Relaxed structures from a DFT study of these cases:
- bis(ethylcyclopentadienyl)ruthenium adsorbed on a full inhibitor layer of (tert-butyl)(dimethylamino)dimethylsilane (bound by SiMe2(tBu)(NMe2) → SiC8H20N* + ½ H2; 1.9 per nm²) on bare Ru(0001)
- the reaction Ru(EtCp)2 → C14H17Ru* + H* (by C-H scission; Ru(EtCp)2 = bis(ethylcyclopentadienyl)ruthenium) at a full inhibitor layer of (tert-butyl)(dimethylamino)dimethylsilane (bound by SiMe2(tBu)(NMe2) → SiC8H20N* + ½ H2; 1.9 per nm²) on bare Ru(0001)
- the reaction [C8H20NSi]* + Ru(EtCp)2 → EtCp* + [C8H20NSi]Ru(EtCp)* (Ru(EtCp)2 = bis(ethylcyclopentadienyl)ruthenium) at a full inhibitor layer of (tert-butyl)(dimethylamino)dimethylsilane (bound by SiMe2(tBu)(NMe2) → SiC8H20N* + ½ H2; 1.9 per nm²) on bare Ru(0001)
- bis(ethylcyclopentadienyl)ruthenium adsorbed on a full inhibitor layer of (tert-butyl)(dimethylamino)dimethylsilane (bound by SiMe2(tBu)(NMe2) → SiC8H20N* + ½ H2; 1.9 per nm²), less one molecule per cell, on bare Ru(0001)
- the reaction Ru(EtCp)2 → C14H17Ru* + H* (by C-H scission; Ru(EtCp)2 = bis(ethylcyclopentadienyl)ruthenium) at a full inhibitor layer of (tert-butyl)(dimethylamino)dimethylsilane (bound by SiMe2(tBu)(NMe2) → SiC8H20N* + ½ H2; 1.9 per nm²), less one molecule per cell, on bare Ru(0001)

They can include metastable forms and reference structures, such as a clean host or a free molecule. Learned potentials proposed many of the starting structures, and made any amorphous part.

A slab (C38H78N3Ru101Si3), relaxed in r2SCAN+rVV10 with the first 50 atoms held:
223
Lattice="13.485 0 0 -6.7425 11.6784 0 0 0 30" pbc="T T F"
Ru 0 1.557 6
Ru 2.697 1.557 6
Ru 5.394 1.557 6
Ru 8.091 1.557 6
Ru 10.788 1.557 6
Ru -1.349 3.893 6
Ru 1.348 3.893 6
Ru 4.045 3.893 6
Ru 6.742 3.893 6
Ru 9.439 3.893 6
Ru -2.697 6.229 6
Ru 0 6.229 6
Ru 2.697 6.229 6
Ru 5.394 6.229 6
Ru 8.091 6.229 6
Ru -4.046 8.564 6
Ru -1.349 8.564 6
Ru 1.348 8.564 6
Ru 4.045 8.564 6
Ru 6.742 8.564 6
Ru -5.394 10.9 6
Ru -2.697 10.9 6
Ru 0 10.9 6
Ru 2.697 10.9 6
Ru 5.394 10.9 6
Ru 1.348 0.779 8.126
Ru 4.045 0.779 8.126
Ru 6.742 0.779 8.126
Ru 9.439 0.779 8.126
Ru 12.136 0.779 8.126
Ru 0 3.114 8.126
Ru 2.697 3.114 8.126
Ru 5.394 3.114 8.126
Ru 8.091 3.114 8.126
Ru 10.788 3.114 8.126
Ru -1.349 5.45 8.126
Ru 1.348 5.45 8.126
Ru 4.045 5.45 8.126
Ru 6.742 5.45 8.126
Ru 9.439 5.45 8.126
Ru -2.697 7.786 8.126
Ru 0 7.786 8.126
Ru 2.697 7.786 8.126
Ru 5.394 7.786 8.126
Ru 8.091 7.786 8.126
Ru -4.046 10.121 8.126
Ru -1.349 10.121 8.126
Ru 1.348 10.121 8.126
Ru 4.045 10.121 8.126
Ru 6.742 10.121 8.126
Ru 0.003 1.569 10.248
Ru 2.696 1.566 10.248
Ru 10.784 1.552 10.25
Ru 8.078 6.227 10.248
Ru -4.06 8.556 10.249
Ru 4.036 8.564 10.248
Ru 6.733 8.563 10.243
Ru -5.394 10.916 10.25
Ru -2.683 10.892 10.25
Ru 5.398 1.565 10.254
Ru 8.089 1.562 10.252
Ru -1.334 3.893 10.257
Ru 1.344 3.889 10.261
Ru 4.049 3.901 10.25
Ru 6.738 3.905 10.257
Ru 9.443 3.892 10.251
Ru -2.691 6.221 10.253
Ru 0.005 6.222 10.251
Ru 2.697 6.228 10.263
Ru 5.401 6.225 10.263
Ru -1.342 8.558 10.251
Ru 1.346 8.572 10.265
Ru 0.01 10.889 10.251
Ru 2.689 10.889 10.258
Ru 5.386 10.901 10.252
Ru 12.108 0.747 12.271
Ru 1.342 0.759 12.328
Ru 4.057 0.798 12.284
Ru 6.738 0.818 12.275
Ru 9.458 0.788 12.29
Ru 2.731 3.132 12.307
Ru 5.386 3.096 12.294
Ru 8.093 3.09 12.292
Ru 10.767 3.123 12.288
Ru 9.478 5.431 12.27
Ru -1.359 5.462 12.291
Ru 1.374 5.466 12.299
Ru 4.018 5.458 12.3
Ru -2.694 7.772 12.288
Ru 0.006 7.751 12.311
Ru 2.707 7.755 12.296
Ru 5.37 7.8 12.304
Ru 8.122 7.786 12.32
Ru -4.047 10.121 12.273
Ru -1.362 10.146 12.328
Ru 4.069 10.122 12.291
Ru 6.726 10.121 12.282
Ru -0.01 3.102 12.397
Ru 6.766 5.445 12.402
Ru 1.348 10.137 12.403
C 1.236 0.309 14.41
C 8.7 7.865 14.367
C -1.665 10.534 14.404
H 11.161 3.113 14.507
H 9.306 0.37 14.576
H 7.821 3.444 14.584
H -3.798 7.415 14.575
H 0.252 7.493 14.585
H 5.085 7.735 14.629
H -6.322 11.281 14.635
H -1.78 11.608 14.625
H 11.789 1.451 14.714
N -0.215 2.979 14.721
H 2.772 3.528 14.711
N 6.961 5.377 14.735
H -4.744 8.906 14.728
N 1.352 10.314 14.733
H 7.568 0.695 14.803
H 8.997 4.766 14.788
H -0.898 4.974 14.796
H 3.407 9.852 14.84
H -2.582 10.037 14.76
H -4.571 11.515 14.751
H 5.516 3.848 14.887
H 4.85 5.482 14.942
H 2.341 8.443 14.942
C 11.916 2.493 15.031
H 0.848 4.798 15.013
C 8.389 0.033 15.097
C 8.009 4.406 15.095
C -0.118 4.354 15.259
C 5.683 4.86 15.278
C 2.461 9.482 15.256
Si 1.043 1.847 15.421
Si 7.387 7.034 15.379
H -1.286 7.563 15.447
C -0.264 7.953 15.447
C 5.785 7.995 15.442
H 5.982 9.066 15.354
Si -0.277 9.822 15.401
H 3.482 2.185 15.602
C 2.615 2.852 15.566
H 11.694 2.572 16.104
H 8.572 0.136 16.175
H 8.015 4.205 16.175
H -0.272 4.367 16.346
H 0.252 7.579 16.338
H 5.693 4.814 16.375
H 5.242 7.826 16.378
H 2.522 9.525 16.351
H 2.623 3.473 16.471
H -3.316 7.147 16.677
H 6.543 10.994 16.669
H 4.941 0.444 16.771
H 3.576 6.261 16.842
H 12.017 0.52 16.897
H 6.631 0.884 17.032
H 9.673 5.483 16.997
H -4.983 9.11 17.024
H -2.609 9.71 17.101
H -4.488 11.547 17.146
C 0.575 1.286 17.216
C 8.051 6.961 17.198
C -0.525 10.406 17.232
C 12.991 0.185 17.258
C 9.519 6.523 17.293
C 5.835 0.21 17.354
H 1.113 5.503 17.575
C 3.067 6.569 17.744
C 7.977 8.42 17.691
C -1.728 9.585 17.737
C 1.876 0.678 17.778
H -1.502 8.518 17.793
H 6.947 8.77 17.788
H 2.669 1.421 17.881
H -0.831 2.832 17.896
H 7.333 5.04 17.977
H 1.514 10.759 17.97
C 0.15 2.423 18.149
C 1.754 6.166 18.134
H 6.154 6.343 18.127
H 0.994 9.077 18.088
H 0.867 3.247 18.156
C 7.221 6.111 18.162
C 0.655 10.112 18.163
H -3.622 6.622 18.33
H 6.115 11.524 18.293
H 5.611 0.445 18.403
H 4.529 3.111 18.636
H -1.052 5.696 18.587
C 3.566 7.456 18.747
H 4.529 7.945 18.749
H 8.449 8.499 18.678
H -2.004 9.92 18.745
H 1.686 0.254 18.772
H 0.075 2.048 19.18
H 7.557 6.296 19.192
H 0.357 10.282 19.206
C 1.426 6.799 19.378
C 4.223 3.589 19.556
C -0.792 5.612 19.645
Ru 3.178 5.51 19.655
H -0.294 4.651 19.791
C 2.56 7.59 19.753
H 2.168 2.769 19.905
H -0.408 7.712 19.904
H 5.994 4.848 20.094
C 0.107 6.759 20.085
C 2.972 3.413 20.223
H -1.724 5.606 20.212
C 4.998 4.507 20.325
H 2.628 8.208 20.637
H 0.276 6.71 21.165
C 2.964 4.219 21.407
C 4.226 4.895 21.462
H 0.903 4.235 21.899
H 4.541 5.585 22.229
C 1.864 4.274 22.42
H 1.957 6.416 22.725
H 1.908 3.37 23.04
C 1.923 5.501 23.321
H 1.052 5.548 23.976
H 2.811 5.484 23.954

A slab (C38H78N3Ru101Si3), relaxed in r2SCAN+rVV10 with the first 50 atoms held:
223
Lattice="13.485 0 0 -6.7425 11.6784 0 0 0 30" pbc="T T F"
Ru 0 1.557 6
Ru 2.697 1.557 6
Ru 5.394 1.557 6
Ru 8.091 1.557 6
Ru 10.788 1.557 6
Ru -1.349 3.893 6
Ru 1.348 3.893 6
Ru 4.045 3.893 6
Ru 6.742 3.893 6
Ru 9.439 3.893 6
Ru -2.697 6.229 6
Ru 0 6.229 6
Ru 2.697 6.229 6
Ru 5.394 6.229 6
Ru 8.091 6.229 6
Ru -4.046 8.564 6
Ru -1.349 8.564 6
Ru 1.348 8.564 6
Ru 4.045 8.564 6
Ru 6.742 8.564 6
Ru -5.394 10.9 6
Ru -2.697 10.9 6
Ru 0 10.9 6
Ru 2.697 10.9 6
Ru 5.394 10.9 6
Ru 1.348 0.779 8.126
Ru 4.045 0.779 8.126
Ru 6.742 0.779 8.126
Ru 9.439 0.779 8.126
Ru 12.136 0.779 8.126
Ru 0 3.114 8.126
Ru 2.697 3.114 8.126
Ru 5.394 3.114 8.126
Ru 8.091 3.114 8.126
Ru 10.788 3.114 8.126
Ru -1.349 5.45 8.126
Ru 1.348 5.45 8.126
Ru 4.045 5.45 8.126
Ru 6.742 5.45 8.126
Ru 9.439 5.45 8.126
Ru -2.697 7.786 8.126
Ru 0 7.786 8.126
Ru 2.697 7.786 8.126
Ru 5.394 7.786 8.126
Ru 8.091 7.786 8.126
Ru -4.046 10.121 8.126
Ru -1.349 10.121 8.126
Ru 1.348 10.121 8.126
Ru 4.045 10.121 8.126
Ru 6.742 10.121 8.126
Ru 2.697 1.563 10.238
Ru 5.397 1.569 10.245
Ru -1.34 3.892 10.249
Ru -2.688 6.221 10.243
Ru 0.002 6.229 10.249
Ru -1.341 8.561 10.239
Ru 4.044 8.564 10.249
Ru 6.735 8.56 10.239
Ru 5.384 10.896 10.245
Ru 0.01 1.568 10.252
Ru 8.093 1.559 10.255
Ru 10.786 1.557 10.259
Ru 1.346 3.884 10.263
Ru 4.045 3.894 10.252
Ru 6.739 3.903 10.256
Ru 9.438 3.888 10.252
Ru 2.698 6.227 10.261
Ru 5.403 6.23 10.263
Ru 8.077 6.23 10.251
Ru -4.06 8.57 10.253
Ru 1.343 8.571 10.264
Ru -5.381 10.912 10.253
Ru -2.693 10.883 10.255
Ru 0.006 10.885 10.254
Ru 2.691 10.893 10.252
Ru 12.145 0.746 12.297
Ru 1.311 0.757 12.343
Ru 4.028 0.77 12.292
Ru 6.716 0.792 12.3
Ru 9.448 0.801 12.293
Ru 2.717 3.121 12.299
Ru 5.36 3.125 12.287
Ru 8.102 3.094 12.293
Ru 10.76 3.114 12.29
Ru 4.026 5.447 12.3
Ru -1.32 5.479 12.28
Ru 1.364 5.471 12.296
Ru 9.464 5.461 12.293
Ru -2.695 7.803 12.296
Ru -0.001 7.764 12.297
Ru 2.712 7.764 12.297
Ru 5.374 7.801 12.295
Ru 8.134 7.759 12.341
Ru -4.046 10.123 12.299
Ru 4.063 10.085 12.283
Ru 6.763 10.099 12.288
Ru -1.344 10.166 12.346
Ru -0.024 3.153 12.397
Ru 6.713 5.431 12.412
Ru 1.396 10.109 12.409
C 0.121 0.338 14.093
C 9.165 6.927 14.054
C -1.117 11.435 14.082
H 12.462 0.504 14.176
H 6.352 0.657 14.174
H 9.542 5.832 14.158
H 4.694 0.181 14.51
H -3.461 7.499 14.467
H 6.968 11.005 14.527
H -2.119 4.058 14.631
H 8.52 0.683 14.747
H 11.324 2.287 14.749
H 2.857 2.647 14.681
N -0.216 3.155 14.719
N 1.473 10.252 14.75
H 3.254 11.379 14.682
H 6.759 3.27 14.762
H 8.387 3.965 14.797
N 6.793 5.376 14.787
H -0.51 7.889 14.771
H 1.413 4.496 14.885
H -0.181 5.253 14.947
H 5.881 8.364 14.851
H 4.857 4.564 14.965
H 4.908 6.327 15.023
H 1.723 8.155 15.007
H 3.22 9.089 14.957
C -1.642 3.185 15.1
C 2.251 11.45 15.127
C 7.369 4.077 15.187
Si 0.631 1.662 15.308
C 0.398 4.381 15.27
C 5.423 5.422 15.347
Si 7.796 6.794 15.318
C 2.188 9.089 15.326
Si -0.25 10.325 15.315
C 2.425 2.128 15.547
H 7.304 9.166 15.485
C 6.685 8.271 15.589
H -1.923 8.554 15.565
C -0.832 8.569 15.569
H 3.032 1.232 15.703
H -1.768 3.276 16.185
H 2.603 5.802 16.225
H 2.369 11.527 16.215
H 5.707 1.466 16.33
H 7.381 3.959 16.278
H -2.856 5.979 16.25
H 5.41 11.204 16.347
H 2.539 2.784 16.417
H 0.419 4.349 16.365
H 5.433 5.372 16.445
H 2.204 9.134 16.422
H -0.482 8.168 16.528
H 6.256 8.277 16.596
H -3.76 8.434 16.635
H 11.346 1.052 16.719
H 7.426 1.336 16.714
H 9.614 4.596 16.671
H -2.631 11.097 16.71
H -5.488 10.954 16.758
C 12.155 0.385 17.023
C 6.429 1.007 17.013
C 9.879 5.615 16.959
C 8.66 6.543 17.032
C -0.451 11.158 17.047
C 0.033 1.088 17.056
C 2.519 6.286 17.187
H 4.449 7.402 17.345
C -4.322 7.942 17.434
C 1.078 0.05 17.511
C -1.895 10.835 17.478
H 2.039 0.511 17.744
H 8.345 8.606 17.718
H -2.022 9.777 17.712
C 3.499 7.136 17.78
H -0.823 2.906 17.949
H -3.125 5.562 17.944
H 0.489 5.673 17.92
H 11.909 0.011 18.026
H 6.234 1.414 18.014
H 7.455 5.002 18.019
H 1.528 10.888 17.968
C -0.001 2.204 18.11
H 0.925 2.783 18.142
C 7.725 6.052 18.142
C 1.402 6.225 18.078
C 0.488 10.588 18.118
H 6.799 6.631 18.201
H 0.463 9.496 18.151
H -3.652 7.856 18.298
H 3.253 2.556 18.358
H 5.573 3.902 18.381
H -6.018 11.224 18.419
H -2.146 11.407 18.38
C 2.988 7.593 19.032
H -0.148 1.766 19.106
C 3.565 3.26 19.113
C 4.802 3.967 19.132
Ru 3.17 5.422 19.09
H 8.227 6.14 19.115
H 0.186 10.954 19.108
C 1.686 7.032 19.227
H -0.989 6.215 19.697
H 3.494 8.26 19.716
H 0.291 8.279 20.227
C 2.836 3.623 20.285
C 4.839 4.762 20.318
C 0.765 7.301 20.377
H 1.861 3.251 20.566
H 5.649 5.412 20.613
C -0.316 6.242 20.557
H 0.128 5.25 20.664
C 3.62 4.551 21.043
H 1.358 7.393 21.292
H -0.921 6.449 21.441
H 3.757 7.173 21.942
C 3.247 5.116 22.378
H 2.161 5.248 22.41
C 3.943 6.428 22.716
H 5.023 6.294 22.797
H 3.482 4.373 23.151
H 3.588 6.823 23.669

A slab (C24H60N3Ru100Si3), relaxed in r2SCAN+rVV10 with the first 50 atoms held:
190
Lattice="13.485 0 0 -6.7425 11.6784 0 0 0 27.5" pbc="T T F"
Ru 0 1.557 6
Ru 2.697 1.557 6
Ru 5.394 1.557 6
Ru 8.091 1.557 6
Ru 10.788 1.557 6
Ru -1.349 3.893 6
Ru 1.348 3.893 6
Ru 4.045 3.893 6
Ru 6.742 3.893 6
Ru 9.439 3.893 6
Ru -2.697 6.229 6
Ru 0 6.229 6
Ru 2.697 6.229 6
Ru 5.394 6.229 6
Ru 8.091 6.229 6
Ru -4.046 8.564 6
Ru -1.349 8.564 6
Ru 1.348 8.564 6
Ru 4.045 8.564 6
Ru 6.742 8.564 6
Ru -5.394 10.9 6
Ru -2.697 10.9 6
Ru 0 10.9 6
Ru 2.697 10.9 6
Ru 5.394 10.9 6
Ru 1.348 0.779 8.126
Ru 4.045 0.779 8.126
Ru 6.742 0.779 8.126
Ru 9.439 0.779 8.126
Ru 12.136 0.779 8.126
Ru 0 3.114 8.126
Ru 2.697 3.114 8.126
Ru 5.394 3.114 8.126
Ru 8.091 3.114 8.126
Ru 10.788 3.114 8.126
Ru -1.349 5.45 8.126
Ru 1.348 5.45 8.126
Ru 4.045 5.45 8.126
Ru 6.742 5.45 8.126
Ru 9.439 5.45 8.126
Ru -2.697 7.786 8.126
Ru 0 7.786 8.126
Ru 2.697 7.786 8.126
Ru 5.394 7.786 8.126
Ru 8.091 7.786 8.126
Ru -4.046 10.121 8.126
Ru -1.349 10.121 8.126
Ru 1.348 10.121 8.126
Ru 4.045 10.121 8.126
Ru 6.742 10.121 8.126
Ru 2.697 1.563 10.237
Ru 5.398 1.568 10.244
Ru 4.045 3.893 10.25
Ru -2.69 6.22 10.244
Ru 0.001 6.228 10.25
Ru -1.342 8.56 10.238
Ru 4.044 8.565 10.249
Ru 6.736 8.562 10.239
Ru 5.385 10.897 10.245
Ru 0.011 1.569 10.254
Ru 8.093 1.559 10.255
Ru 10.785 1.559 10.258
Ru -1.339 3.891 10.252
Ru 1.346 3.885 10.264
Ru 6.739 3.902 10.254
Ru 9.44 3.89 10.255
Ru 2.697 6.226 10.259
Ru 5.403 6.231 10.261
Ru 8.076 6.231 10.253
Ru -4.062 8.568 10.254
Ru 1.343 8.57 10.263
Ru -5.382 10.912 10.254
Ru -2.693 10.882 10.254
Ru 0.006 10.885 10.253
Ru 2.691 10.893 10.252
Ru 1.311 0.76 12.345
Ru 4.027 0.771 12.289
Ru 6.719 0.789 12.3
Ru 9.45 0.801 12.293
Ru 12.142 0.751 12.3
Ru 2.719 3.121 12.297
Ru 5.359 3.12 12.283
Ru 8.106 3.092 12.293
Ru 10.763 3.113 12.293
Ru 4.023 5.446 12.296
Ru -1.323 5.477 12.283
Ru 1.36 5.473 12.296
Ru 9.46 5.463 12.298
Ru -2.69 7.806 12.291
Ru -0.002 7.763 12.295
Ru 2.713 7.764 12.294
Ru 5.373 7.802 12.294
Ru 8.132 7.759 12.344
Ru -4.045 10.121 12.3
Ru 4.061 10.088 12.283
Ru 6.763 10.103 12.291
Ru -1.346 10.165 12.345
Ru -0.011 3.158 12.406
Ru 6.707 5.426 12.407
Ru 1.396 10.103 12.408
C 0.106 0.34 14.087
C 9.107 6.917 14.082
C -1.102 11.423 14.084
H 12.45 0.529 14.177
H 6.378 0.635 14.176
H 9.496 5.829 14.176
H 4.715 0.178 14.511
H -3.533 7.494 14.507
H 6.938 11.001 14.514
H 6.747 3.227 14.726
H -1.997 4.165 14.697
H 3.265 11.304 14.709
H 8.547 0.628 14.779
H 11.361 2.399 14.774
H 2.902 2.605 14.757
N -0.139 3.173 14.763
H 8.363 3.95 14.784
N 6.745 5.333 14.772
H -0.573 7.869 14.767
H 5.81 8.308 14.773
N 1.468 10.203 14.766
H 4.823 4.484 14.922
H 0.015 5.268 14.926
H 3.194 9.008 14.932
H 1.565 4.426 14.989
H 4.839 6.248 14.996
H 1.681 8.1 14.995
C -1.562 3.262 15.147
C 7.339 4.04 15.164
C 2.264 11.385 15.154
Si 0.652 1.637 15.318
C 0.524 4.379 15.313
C 5.367 5.35 15.317
Si 7.717 6.763 15.324
C 2.169 9.02 15.319
Si -0.258 10.301 15.319
H 3.019 1.049 15.551
C 2.47 1.993 15.557
C 6.549 8.2 15.574
H -1.971 8.571 15.552
C -0.879 8.556 15.564
H 7.136 9.121 15.577
H -1.683 3.334 16.235
H 2.381 11.455 16.242
H 5.724 1.443 16.311
H 7.343 3.91 16.254
H -2.957 5.962 16.308
H 5.358 11.231 16.313
H 0.475 4.394 16.41
H 5.372 5.292 16.414
H 2.206 9.056 16.416
H 2.654 2.491 16.515
H -0.553 8.147 16.526
H 6.025 8.127 16.533
H 11.356 1.1 16.728
H 7.436 1.298 16.721
H 9.52 4.568 16.709
H -3.857 8.394 16.696
H -5.545 10.871 16.7
H -2.642 11.093 16.694
C 12.139 0.394 17.011
C 6.431 0.982 17.007
C 9.769 5.59 17.003
C 0.045 1.04 17.053
C 8.542 6.509 17.053
C -0.465 11.135 17.05
C -4.456 7.909 17.473
C -1.916 10.827 17.469
C -5.69 11.631 17.473
H 2.031 0.374 17.71
H 8.199 8.576 17.715
H -2.057 9.771 17.706
H 11.885 0.003 18.005
H 6.226 1.401 18.001
H -0.707 2.887 17.976
H 7.271 4.976 17.984
H 10.234 5.541 17.996
H 1.504 10.836 17.979
C 0.064 2.129 18.132
C 7.581 6.011 18.139
C 0.458 10.564 18.134
H 1.029 2.639 18.188
H 6.679 6.626 18.204
H 0.399 9.474 18.193
H -3.826 7.828 18.367
H -6.056 11.117 18.37
H -2.171 11.404 18.366
H -0.122 1.679 19.115
H 8.075 6.056 19.118
H 0.165 10.959 19.115

A slab (C24H60N3Ru100Si3), relaxed in r2SCAN+rVV10 with the first 50 atoms held:
190
Lattice="13.485 0 0 -6.7425 11.6784 0 0 0 27.5" pbc="T T F"
Ru 0 1.557 6
Ru 2.697 1.557 6
Ru 5.394 1.557 6
Ru 8.091 1.557 6
Ru 10.788 1.557 6
Ru -1.349 3.893 6
Ru 1.348 3.893 6
Ru 4.045 3.893 6
Ru 6.742 3.893 6
Ru 9.439 3.893 6
Ru -2.697 6.229 6
Ru 0 6.229 6
Ru 2.697 6.229 6
Ru 5.394 6.229 6
Ru 8.091 6.229 6
Ru -4.046 8.564 6
Ru -1.349 8.564 6
Ru 1.348 8.564 6
Ru 4.045 8.564 6
Ru 6.742 8.564 6
Ru -5.394 10.9 6
Ru -2.697 10.9 6
Ru 0 10.9 6
Ru 2.697 10.9 6
Ru 5.394 10.9 6
Ru 1.348 0.779 8.126
Ru 4.045 0.779 8.126
Ru 6.742 0.779 8.126
Ru 9.439 0.779 8.126
Ru 12.136 0.779 8.126
Ru 0 3.114 8.126
Ru 2.697 3.114 8.126
Ru 5.394 3.114 8.126
Ru 8.091 3.114 8.126
Ru 10.788 3.114 8.126
Ru -1.349 5.45 8.126
Ru 1.348 5.45 8.126
Ru 4.045 5.45 8.126
Ru 6.742 5.45 8.126
Ru 9.439 5.45 8.126
Ru -2.697 7.786 8.126
Ru 0 7.786 8.126
Ru 2.697 7.786 8.126
Ru 5.394 7.786 8.126
Ru 8.091 7.786 8.126
Ru -4.046 10.121 8.126
Ru -1.349 10.121 8.126
Ru 1.348 10.121 8.126
Ru 4.045 10.121 8.126
Ru 6.742 10.121 8.126
Ru 2.696 1.563 10.237
Ru 5.4 1.568 10.245
Ru 4.046 3.893 10.25
Ru -2.689 6.219 10.246
Ru -1.342 8.56 10.238
Ru 4.044 8.565 10.249
Ru 6.735 8.562 10.239
Ru 5.384 10.898 10.246
Ru 0.01 1.568 10.252
Ru 8.094 1.558 10.256
Ru 10.785 1.559 10.258
Ru -1.339 3.891 10.252
Ru 1.347 3.885 10.262
Ru 6.739 3.901 10.253
Ru 9.44 3.89 10.255
Ru 0 6.228 10.251
Ru 2.697 6.226 10.26
Ru 5.403 6.231 10.262
Ru 8.076 6.231 10.252
Ru -4.062 8.57 10.255
Ru 1.342 8.57 10.262
Ru -5.38 10.911 10.255
Ru -2.694 10.881 10.255
Ru 0.006 10.885 10.253
Ru 2.691 10.893 10.252
Ru 1.309 0.759 12.346
Ru 4.026 0.772 12.289
Ru 6.72 0.789 12.301
Ru 9.452 0.802 12.293
Ru 12.141 0.752 12.3
Ru 2.719 3.121 12.295
Ru 5.36 3.12 12.283
Ru 8.106 3.091 12.293
Ru 10.762 3.113 12.293
Ru 4.024 5.446 12.296
Ru -1.324 5.474 12.284
Ru 1.361 5.472 12.296
Ru 9.463 5.463 12.3
Ru -2.69 7.806 12.292
Ru -0.001 7.763 12.296
Ru 2.713 7.764 12.294
Ru 5.375 7.801 12.295
Ru 8.132 7.758 12.345
Ru -4.044 10.121 12.303
Ru 4.06 10.09 12.283
Ru 6.762 10.103 12.292
Ru -1.346 10.166 12.346
Ru -0.006 3.158 12.406
Ru 6.708 5.424 12.406
Ru 1.396 10.101 12.406
C 0.094 0.338 14.084
C 9.102 6.917 14.084
C -1.099 11.423 14.084
H 12.441 0.54 14.177
H 6.384 0.632 14.178
H 9.498 5.831 14.178
H 4.718 0.18 14.511
H -3.542 7.5 14.509
H 6.918 10.996 14.51
H 6.773 3.214 14.722
H -1.933 4.219 14.724
H 3.27 11.275 14.72
H 8.563 0.612 14.787
H 2.936 2.525 14.769
H 11.377 2.458 14.789
N -0.104 3.177 14.771
H 8.381 3.954 14.787
N 6.748 5.32 14.771
H -0.593 7.866 14.766
H 5.773 8.266 14.77
N 1.465 10.19 14.77
H 4.838 4.448 14.929
H 0.11 5.266 14.924
H 3.182 8.982 14.932
H 1.637 4.38 14.982
H 4.83 6.213 14.985
H 1.663 8.084 14.984
C -1.521 3.303 15.166
C 7.356 4.033 15.163
C 2.27 11.365 15.162
Si 0.655 1.623 15.322
C 0.597 4.363 15.312
C 5.37 5.325 15.315
Si 7.709 6.758 15.321
C 2.156 8.999 15.315
Si -0.261 10.296 15.319
H 2.992 0.956 15.543
H -1.99 8.585 15.538
H 7.103 9.114 15.53
C 2.483 1.922 15.564
C 6.528 8.186 15.561
C -0.899 8.557 15.56
H 5.744 1.442 16.31
H -1.633 3.369 16.255
H 7.356 3.902 16.253
H -2.965 5.974 16.313
H 5.296 11.278 16.31
H 2.385 11.43 16.252
H 0.555 4.385 16.41
H 5.375 5.278 16.413
H 2.191 9.026 16.414
H 2.69 2.398 16.528
H -0.586 8.144 16.525
H 6.019 8.13 16.529
H 11.34 1.166 16.735
H 7.453 1.282 16.727
H 9.521 4.577 16.727
H -3.871 8.401 16.691
H -5.644 10.822 16.697
H -2.64 11.111 16.691
C 12.102 0.435 17.013
C 6.444 0.976 17.009
C 9.764 5.603 17.011
C 0.028 1.036 17.055
C 8.532 6.516 17.053
C -0.466 11.13 17.052
C -4.476 7.921 17.466
C -1.92 10.833 17.466
C -5.745 11.591 17.469
H 1.996 0.293 17.691
H 8.175 8.586 17.694
H -2.072 9.778 17.697
H 11.838 0.047 18.005
H 6.24 1.397 18.003
H -0.648 2.91 17.984
H 7.265 4.981 17.987
H 10.229 5.567 18.005
H 1.499 10.81 17.985
C 0.088 2.119 18.139
C 7.568 6.019 18.138
C 0.449 10.549 18.137
H 1.075 2.585 18.201
H 6.663 6.629 18.196
H 0.379 9.46 18.196
H -3.853 7.848 18.366
H -6.12 11.097 18.374
H -2.171 11.409 18.365
H -0.122 1.672 19.119
H 8.058 6.072 19.119
H 0.158 10.947 19.118
